At the DFT-r2SCAN level, the N_Ge-V_Ge complex in germanium (Ge) (defect charge -1, lattice constants taken from experiment) (remark: such values missed their lab check; the ground state's spin is unsure; one k-point can split like atoms by about 0.3 eV) shows an initial-state ΔE_B(Ge 2p) w.r.t. perfect crystal (avg. of 2 atoms at r = 4.2 Å from defect center, lower-valued of 2 site types at this r) of -0.41 eV, a Ge 2p BE(defective) − BE(pristine), initial state only, single atom, higher-valued of 2 kinds of site at 4.2 Å from the defect centre of -0.32 eV, an average change in germanium 2p binding energy from its perfect-crystal value for 3 atoms 4.8 Å from the defect center (initial-state approximation) of -0.25 eV, an initial-state Ge 2p core-level binding energy shift relative to the pristine crystal for an atom 5.2 Å from the defect center of -0.47 eV, an average change in germanium 2p binding energy from its perfect-crystal value for 2 atoms 6.0 Å from the defect center (initial-state approximation) of -0.32 eV and an initial-state Ge 2p core-level binding energy shift relative to the pristine crystal for an atom 6.1 Å from the defect center of -0.34 eV.